Simulation summary

At the r²SCAN+rVV10 level, a vacancy of Al at the 180° domain wall on (21-30) in wurtzite AlN (an IDB* with a kink every 2½ cells, whose step moves those kinks, charge -3, one defect per 123 Å² of wall) (remark: not checked against measurements; the wall is held partway through a step, so it depends on the defects' spacing; uncorrected for its images' field, which can attract the wall) shows a defect binding energy at the domain wall, where positive values favour binding of 0.761 eV.
At the HISS level, an O vacancy near the interface of SiO2 on GaN(1-100) (0.7 Å into the amorphous SiO2 from interface 1, total charge 0, reaction: the O vacancy + H2 → 2 H on its cations) (remark: one path at one site in one model; an end point may not be fully relaxed; the path dips below its start; not checked against measurements) shows a forward energy barrier of 1.86 eV.
According to rev-vdW-DF2, AlH(CH3)2Cl(ads) → AlH(CH3)2(ads) + Cl(ads) on Al/Cu-terminated θ-CuAl2(101) has a transition-state Al–Cl bond length for the bond being broken of 3.06 Å, a magnitude of the imaginary vibrational wavenumber at the saddle point, slab kept rigid of 84 cm^-1, a net charge on the adsorbate at the saddle point (Bader partitioning) of -0.77 e and a ZPE difference between transition state and initial state of 0.00 eV.
At the DFT-HSE06 level, La_Nb in ζ-niobium pentoxide (remark: a further charge may be stable) shows a highest thermodynamically stable charge state of 2 e and a minimum stable charge state of -2 e.
According to r²SCAN-D4/SMD//B3LYP-D4, the aqueous SiF3-OSiH3 + HF2⁻ reaction (Si–O cleavage, SiO2 cluster model) (with 4 extra explicit water molecules and 1 M etchant, via an associative route) (remark: this method missed its lab check) has a Gibbs free energy of the reactant complex relative to the separated reactants at 25 °C of 16.2 kJ/mol, a Gibbs free energy of the first transition state (Si-F bond formation and H transfer) relative to the separated reactants at 25 °C of 23.7 kJ/mol, a Gibbs free energy of the first intermediate (adduct) relative to the separated reactants at 25 °C of -25.3 kJ/mol, a Gibbs free energy of TS2 (Si–F bond formation and 3 H transfers) relative to the separated reactants at 25 °C of -4.6 kJ/mol, a ΔG(separated reactants → adduct Int2) at 25 °C of -50.5 kJ/mol and a TS3 free energy vs. free reactants (Si-O bond rupture, 25 °C) of -23.4 kJ/mol.
According to DFT-HSE06, an O atom (bonded to 2 Si at 1.60 to 1.72 Å with an angle of 149°; 2.4 Å from the defect's centre; 0.2 Å into the Si from the interface) at interstitial H (charge -1; 0.1 Å into the amorphous Si4O5N2 from the interface) in a stack of Si4O5N2 on (001)-oriented Si (remark: one small model of the interface) has an IAO-derived net atomic charge q(O) in the ground state of -0.92 e.
According to rev-vdW-DF2 on r²SCAN+rVV10 geometries, one N2 molecule in GeS2 (amorphous) (lowest-energy interstitial site of one cell, centre 3.79 Å from the nearest pristine host atom, shortest contact with the host N···S 3.41 Å) (remark: not checked against measurements; a learned potential made the glass) has a gas insertion energy E_ins (w.r.t. the free gas, negative for binding) of -0.27 eV.
According to r²SCAN with HSE06 band edges, Cd on In's site in InAl3As4 [P-43m] (an ordered alloy) (remark: a further charge may be stable; this method missed its lab check) has a highest thermodynamically stable charge state of 0.00 e and a minimum stable charge state of -1 e.
According to DD-PBE0 on HSE06 geometries, Re_Si in 4H-silicon carbide (4H polytype, charge +2, spin 1/2, on the quasi-cubic site of Si, about C1 symmetry, nucleus: C with 3 Si at 1.92 to 1.96 Å and 1 Re at 1.95 Å, 1.95 Å from the atom with the most spin) has an A_iso(¹³C) of -14.2 MHz, an axial component b of the carbon-13 hyperfine tensor (A∥ = a + 2b) of 3.54 MHz and a spin-up minus spin-down electron count in the atom's Voronoi cell of 0.029 electrons.
According to rev-vdW-DF2//PBE0-D3(BJ), the gas-phase reaction CH2CNCCH → CHCNC + CH2 (remark: not checked against measurements) has a ΔH_rxn at 298 K of 424.6 kJ/mol.
At the r²SCAN+rVV10 level, the etch step (*O)3Si(OCH3) + HCl(g) → (*O)3SiCl + CH3OH(g) (HCl replacing OCH3) on (101) face of α-cristobalite SiO2 carrying 4.9 OCH3 per nm² (cell area 1.63 nm²) shows an E_HOMO (slab, before reaction, vs. vacuum) of -6.72 eV, a lowest unoccupied level of the slab relative to the vacuum level before reaction of -0.48 eV and an outward dipole moment of the cell at the TS relative to the unreacted surface of -0.02 e Å.
According to HISS, the F-for-O substitution in amorphous Ga-Zn oxide with 5 Ga to every 1 Zn (on a threefold O site with Ga neighbors at 1.86, 1.86 and 1.95 Å in the pristine host, Fermi energy at the conduction band edge, with respect to ½F2 and ½O2) (remark: a learned potential made the glass; not checked against measurements; one site in one model) has a defect formation energy, q = +1 of 0.66 eV and a defect formation energy, q = -1 of -0.64 eV.
At the rev-vdW-DF2 on r²SCAN+rVV10 geometries level, the reaction Si-O + HF → Si-F + H-O of one molecule with one Si-O bond in amorphous CaMgSi2O6 (at one 1.6 Å bond picked for a low transition state, with the attacked Si bonded to 4 O, and the leaving O to 1 Si and 2 Ca at angles of 94° and 134° to the bond) (remark: barely checked against measurements; a learned potential made the glass; other bonds change too; probably about 0.2 eV too low, to judge by coupled cluster on molecules; the search is unsure in glasses with a metal; includes the molecule's move from another atom, where it may react more easily; the attacked bond doesn't fully break) shows a reaction barrier measured from the molecule's most stable state beside the bond of 0.60 eV.
According to RPBE//rev-vdW-DF2, OH adsorbed on the (111) face of rhodium after preadsorption of 1.9 C5H4CH3 groups per nm² (supercell area of 1.57 nm²) (remark: the same calculation in rev-vdW-DF2 missed its lab check on clean surfaces) has an E_form using H2O gas and H2 gas as references of 0.50 eV.
At the DFT-r2SCAN level, a Zn atom (bonded to 3 O and 1 H; to 4 O without the defect; 1.66 Å from the defect) at an O vacancy with one H 4.0 Å away (charge -1; as H on metal; the missing O was bonded to 2 Ga and 2 Zn; the metals nearest to the vacant site are Ga at 1.3 Å, Zn at 1.8 Å, Zn at 2.1 Å, Zn at 3.2 Å and Zn at 3.4 Å) in gallium zinc oxide (amorphous, 1 Ga per 1 Zn) (remark: such values missed their lab check; a learned potential made the glass; metals trap two of the electrons) shows a QCC C_Q for Zn-67 of 25.0 MHz and a η (EFG) of 0.69.
At the RPBE level, interstitial C at the coincidence interface of C54 TiSi2(001) with Si-terminated 3C-SiC(111) (interfacial area of 0.59 nm² per solute, 3:7 surface-cell matching, rotated 10.7°, strains of 1.6% and 1% applied to SiC, a the shortest and c the longest lattice axis) (remark: the same calculation in r2SCAN missed its lab check; an idealized interface, with no sites tried inside the SiC; on the faces it's nearly two separate defects) shows a Rice-Wang change in cleavage work per impurity atom (negative when embrittling), impurity left on the TiSi2 side of the cleaved interface of -0.33 eV.
At the HSE06 ΔSCF on r²SCAN+rVV10 geometries level, a Hf atom (in C4H12HfN2; bonded to 2 N, and to 3 O of the surface) of the adsorbed product of the step O-H* + O-Hf(NMe2)3* → (O)2Hf(NMe2)2* + HNMe2 (earlier: Hf(NMe2)4 binds at O-H and loses NMe2 as HNMe2) on surface-hydroxylated m-HfO2(001) (7.6 OH_br/nm²) (adsorbed at an areal density of 0.95/nm²) (remark: its lab check passed, but had no case like this; its calibration, in a metal, may not carry over; the product may have lower forms; less sure for a transition metal in a compound) shows a binding energy E_b of the hafnium 4f7/2 level with respect to the vacuum level of the surface without adsorbates (calibrated to one measured line) of 20.88 eV.
According to r²SCAN+rVV10, a short-circuited Mo(110)/wurtzite Al0.67Sc0.33N(0001)/Mo(110) capacitor (8 cation planes thick, ordered alloy with zigzag chains of the rarer cation, bcc Mo strained to fit the film, single domain, with Ga in place of all the outermost cations at its top interface, polarized away from the top interface, planes counted from the interface that the polarization points away from) (remark: not checked against measurements; an interface reacted) has a layer-projected DOS at the Fermi energy, cation layer 7 of 0.011 per eV per cation and a layer-projected DOS at the Fermi energy, cation layer 8 of 0.054 per eV per cation.
According to PBEsol on r²SCAN geometries, dissolved Ir in TiSi2 [Cmcm] (rich limits set by the pure elements or spontaneous vacancies, ignoring other compounds) (remark: the same calculation in r2SCAN missed its lab check) has an equilibrium activation energy for diffusion by the Ti vacancy mechanism, relative to its most stable site (Ti-rich limit) of 10.81 eV, an equilibrium E_a for Si-vacancy-assisted diffusion from the ground-state site, Ti-rich of 1.52 eV, an equilibrium E_a for Ti-vacancy-assisted diffusion from the ground-state site, Si-rich of 5.77 eV and an equilibrium activation energy for diffusion by the Si vacancy mechanism, relative to its most stable site (Si-rich limit) of 2.53 eV.
At the DFT-r2SCAN level, silicon substituted for carbon near the interface of SiO2 with the (11-20) face of 4H-SiC (0.5 Å into the 4H-SiC from interface 1, at a site bonded to 4 Si, Fermi level at the VBM of 4H-SiC, against Si and graphite) (remark: one site in one model; includes a wider rearrangement of the stack; involves a charge that breaks a bond of the interface's own; not checked against measurements) shows a formation energy (q = +1) of 3.05 eV, a formation energy (q = -1) of 6.04 eV and a formation energy (q = -2) of 8.52 eV.
According to rev-vdW-DF2, the band of the Si-C stretch of CH3 bonded to Si (one mode per cell) at the reacting site after the step SiHMe3 → SiMe3* + H* on bare Mo(110) (1.1 nm² cell) (remark: not checked against measurements; the product may have lower forms) has an out-of-plane IR intensity per cell of 2.9 km/mol.
At the LAK on r²SCAN geometries level, an In atom (neighbours O at 2.10, 2.10, 2.16, 2.17, 2.21 and 2.45 Å; nearest metal Ga at 3.06 Å; 5.3 Å from the defect) at an O vacancy with one H 4.1 Å away (charge 0; as H on metal; the missing O was bonded to 2 In, 1 Ga and 1 Zn; the metals nearest to the vacant site are In at 1.9 Å, In at 2.1 Å, Zn at 2.2 Å, Ga at 3.3 Å and Ga at 3.4 Å) in a-InGaZnO4 (remark: a learned potential made the glass; it may ionize in a larger cell; this form is never the stable one in HSE06) shows a l = 0 component of the spin population in the atom's PAW augmentation sphere of 0.004 electrons, a p spin population ρ_p inside the atom's PAW sphere of 0.001 electrons and a d contribution to the atomic spin moment inside the PAW sphere of 0.001 electrons.
According to LAK on r²SCAN geometries, an O atom (bonded to 2 In and 2 Zn; 3.60 Å from the defect) at an O vacancy (charge +2; the missing O was bonded to 1 In and 3 Zn; nearest metals Zn at 2.4 Å, Zn at 2.5 Å, Zn at 2.7 Å, Zn at 3.1 Å and In at 3.1 Å) in indium zinc oxide (amorphous, 1 In per 5 Zn) (remark: such values missed their lab check; a learned potential made the glass; includes a lasting rearrangement of the glass) has a ¹⁷O quadrupolar coupling constant C_Q of -1.60 MHz.
According to RPBE ΔSCF on r²SCAN+rVV10 geometries, a C atom (bonded to 3 H and Al; one of 2 alike) of intact adsorbed AlMe2(OiPr) on bare Al(111) (coverage 0.91 per nm²) (remark: not checked against measurements) has a ΔBE (C 1s, adsorbate-free surface WF added) vs. C bonded to 3 H and Al in the gas-phase DMAI monomer, AlMe2(OiPr) of -2.05 eV.
At the collision-limit rate theory on PW6B95-D3(BJ)//ωB97X-D3(BJ) level, the gas-phase reaction Ni(OH)Cl + H2O → Ni(OH)2 + HCl (remark: the same calculation in ωB97M-V missed its lab check on rates; no saddle was found, and the real rate may be far lower) shows a decadic logarithm of an upper limit on the reaction rate constant in cm³ per molecule per second at 100 °C in the high-pressure limit of -20.5, a decadic logarithm of an upper limit on the reaction rate constant in cm³ per molecule per second at 200 °C in the high-pressure limit of -18.2, a decadic logarithm of an upper limit on the reaction rate constant in cm³ per molecule per second at 300 °C in the high-pressure limit of -16.7 and a decadic logarithm of an upper limit on the reaction rate constant in cm³ per molecule per second at 400 °C in the high-pressure limit of -15.6.
At the HSE06 + one-dimensional multiphonon theory level, Ag_Zn–V_Zn in zincite (zinc oxide) (N↑ − N↓ equivalent to 1 μB at q = -2 and 0 μB at q = -3) (remark: the pair isn't bound at some charges; such values missed their lab check badly, and real capture can be far faster) shows a direct MPE electron capture cross section at 300 K (initial charge -2) of 8.4e-21 cm², a direct MPE electron capture cross section at 150 K (initial charge -2) of 2.7e-24 cm², a direct MPE electron capture cross section at 450 K (initial charge -2) of 2e-19 cm², a direct multiphonon electron capture coefficient at 300 K for the defect in charge state -2 of 2e-13 cm³/s and an E_σ for electron capture near 300 K, initial charge state q = -2 of 0.24 eV.
At the RPBE level, transport of a substitutional Zr atom with an accompanying vacancy on the Ru sublattice along the Σ3 (112)[1-10] symmetric tilt grain boundary of CsCl-prototype RuAl (remark: not checked against measurements; a path might leave an antisite behind) shows a migration barrier along [1-10] of 2.51 eV, a migration barrier along [11-1] of 3.58 eV, a minimum migration barrier over directions, relative to the bulk value of 0.19 eV and a migration barrier in the easiest direction minus the bulk's, plus the segregation energy of -0.92 eV.
According to DFT-r2SCAN, a Ga atom (bonded to 4 O at 1.82 to 2.00 Å) in non-crystalline In–Ga–Zn oxide with [In]:[Ga]:[Zn] = 3:1:1 (quenched sample no. 5, free of defects) (remark: such values missed their lab check; a learned potential made the glass) has a C_Q(⁷¹Ga) of 24.3 MHz and a η (EFG) of 0.84.
According to PBEsol on r²SCAN geometries, potassium in place of an titanium atom in amorphous TiB2 (unweighted average over sites) (remark: not checked against measurements; a learned potential made the glass; sites were chosen for an easy hop of the host's atom) has a vacancy-mediated migration barrier into an adjacent Ti vacancy of 0.63 eV.
According to DFT-r2SCAN, an O atom (bonded to 1 In and 3 Zn; 3.22 Å from the defect) at an O vacancy (charge +2; the missing O was bonded to 2 In and 2 Zn; nearest metals Zn at 1.7 Å, In at 2.2 Å, In at 2.3 Å, Zn at 2.9 Å and Zn at 3.2 Å) in indium zinc oxide (amorphous, 1 In per 2 Zn) (remark: such values missed their lab check; a learned potential made the glass) has a ¹⁷O quadrupolar coupling constant C_Q of -2.33 MHz and a η (EFG) of 0.45.
At the PBEsol on r²SCAN geometries level, silicon in place of an ruthenium atom in amorphous Ru50Ti50 (unweighted average over sites) (remark: the same calculation in r2SCAN missed its lab check; a learned potential made the glass; sites were chosen for an easy hop of the host's atom) shows a vacancy-mechanism activation energy referenced to Ru self-diffusion, ΔE_m − E_b with E_b positive for attraction of -0.03 eV.
At the DD-RSH-CAM level, Mo_i in C-type scandium oxide (remark: a lower state may be missing; a further charge may be stable; this method missed its lab check) shows a highest thermodynamically stable charge state of 6 e and a minimum stable charge state of 0.00 e.